Computed values

Task: estimate the PBEsol on r2SCAN geometries result for vacancy-mediated migration of Cd in cubic AlMo3 in Pm-3n (on Mo's site, paired with a vacancy of Mo, rich limits set by the pure elements or spontaneous vacancies, ignoring other compounds) (remark: the same calculation in r2SCAN missed its lab check; an upper bound; diffusion in real samples may be far faster).
Answer: diffusion activation energy at the equilibrium vacancy concentration under Mo-rich conditions 5.74 eV and diffusion activation energy at the equilibrium vacancy concentration under Al-rich conditions 5.42 eV

Task: estimate the r2SCAN+rVV10//rev-vdW-DF2 result for RuCl2(CO)3* → RuCl(CO)3* + Cl* on Ru(0001) precovered with 3.9 Cl/nm² (1.02 nm² cell) (remark: the same calculation in rev-vdW-DF2 missed its lab check on clean surfaces' barriers; the layer rearranges into a higher form than its reference, and a lower one may exist).
Answer: ETS − EIS, with the adsorbed reactant as initial state 0.23 eV

Q: What does r2SCAN + Landauer transport give for RuAl (CsCl-type) Σ7(321)[-111] STGB with Mn substituted for Ru (1.0 solute atoms per nm²) (remark: this method missed its lab check on pure metals' clean boundaries; what a magnetic solute adds depends strongly on the functional; may not be converged)?
A: The spin-up specific resistance is 2.11 fΩ m² and the spin-resolved specific resistance (spin down) is 2.32 fΩ m².

Task: estimate the PBEsol on rescaled r2SCAN geometries result for the Si_Mo-O_i pair in cubic Mo (molybdenum) in Im-3m (108-site supercell, 1.73 Å apart, sharing no host neighbours, O beside 5 Mo) (remark: not checked against measurements; the interaction reaches far, so further shells and periodic images may matter).
Answer: binding energy Eb (positive values indicate an attractive interaction) 0.822 eV